{"formula": "ScIn(AsO4)2", "sg": "C2/m", "case": "(112) slab", "xc": "DFT-r2SCAN", "ionization potential (IP) [eV]": 7.62}